{"compound": "ordered Ta0.25Nb0.75NiGa", "space_group": "#215", "method": "PBE0-1/3", "calculated band gap E_g [eV]": 1.00}
{"compound": "Co4Ga3Ge", "space_group": "#123", "system": "+1% [110] uniaxial strain", "method": "DFT (PBEsol)", "calculated band gap E_g [eV]": 0.00}
{"compound": "KB2SbO6", "space_group": "#148", "method": "hybrid DFT (HSE06)", "calculated band gap E_g [eV]": 5.45}
{"compound": "CaGeSe2", "space_group": "#6", "method": "GW (G0W0 from HSE06)", "calculated band gap E_g [eV]": 1.16}
{"compound": "SrZrF6 (strontium hexafluorozirconate)", "space_group": "#149", "method": "rev-vdW-DF2", "calculated band gap E_g [eV]": 7.06}
{"compound": "PtTe5", "space_group": "#10", "system": "+3.38% shear, axes [010] and [100]", "method": "rMS-RPBEl", "calculated band gap E_g [eV]": 0.00}
{"compound": "ZnSiN2 (zinc silicon nitride)", "space_group": "#166", "system": "+2.4% [0001] uniaxial strain", "method": "GW (G0W0 from PBEsol)", "calculated band gap E_g [eV]": 3.42}
{"compound": "ordered Ga0.5Al0.5N", "space_group": "#160", "method": "B3LYP", "calculated band gap E_g [eV]": 4.48}
{"compound": "V2ZrS5Te", "space_group": "#156", "system": "fixed V2MoS5Te cell", "method": "HISS", "calculated band gap E_g [eV]": 0.00}
{"compound": "Mg2Cd2Hg2TeS5", "space_group": "#5", "method": "hybrid DFT (HSE06)", "calculated band gap E_g [eV]": 1.66}
{"compound": "MnRuPtAl", "space_group": "#216", "method": "hybrid DFT (HSE06)", "calculated band gap E_g [eV]": 0.00}
{"compound": "ZnTiO3 (zinc metatitanate)", "space_group": "#36", "system": "+1.5% [010] uniaxial strain", "observed": "unstrained ZnTiO3 (R-3): band gap 3.06 eV", "method": "DD-RSH-CAM", "calculated band gap E_g [eV]": 5.21}
{"compound": "BaSiF6 (barium hexafluorosilicate)", "space_group": "#225", "system": "(001) plane strained biaxially by +4.5%, remaining dimensions unchanged", "method": "r2SCAN+D3(BJ)", "calculated band gap E_g [eV]": 7.36}
{"compound": "Zn5NiO6", "space_group": "#12", "system": "+3% shear, axes [100] and [010]", "method": "M08-HX", "calculated band gap E_g [eV]": 6.78}
{"compound": "ordered Al0.5In0.5Zr2C", "space_group": "#187", "system": "fixed MgZr4InC2 cell", "method": "hybrid DFT (HSE06)", "calculated band gap E_g [eV]": 0.00}
{"compound": "Ga3P3Te4Se2", "space_group": "P-1", "method": "DFT (PBEsol)", "calculated band gap E_g [eV]": 0.00}
{"compound": "ordered CaCd0.5Zn1.5Se3", "space_group": "#156", "method": "HISS", "calculated band gap E_g [eV]": 2.55}
{"compound": "VZrCN", "space_group": "I41md", "system": "on the lattice of VNbCN", "method": "hybrid DFT (HSE06)", "calculated band gap E_g [eV]": 0.00}
{"compound": "InBPSb", "space_group": "#160", "method": "DFT (PBEsol)", "calculated band gap E_g [eV]": 0.39}
{"compound": "Pb2SeBr2", "space_group": "#166", "method": "hybrid DFT (HSE06)", "calculated band gap E_g [eV]": 2.08}
{"compound": "RuN2", "space_group": "Pnnm", "system": "at 3 GPa", "method": "PBEsol+DMFT", "calculated band gap E_g [eV]": 0.00}
{"compound": "ordered CdS0.5Se0.5", "space_group": "#141", "system": "(001) plane strained biaxially by +1.5%, remaining dimensions unchanged", "method": "hybrid DFT (HSE06)", "calculated band gap E_g [eV]": 0.61}
{"compound": "Mg4RhCu", "space_group": "I422", "system": "+4.5% shear strain between [110] and [001]", "method": "hybrid DFT (HSE06)", "calculated band gap E_g [eV]": 0.00}
{"compound": "Sn4Se3Te", "space_group": "R-3m", "method": "HISS", "calculated band gap E_g [eV]": 0.00}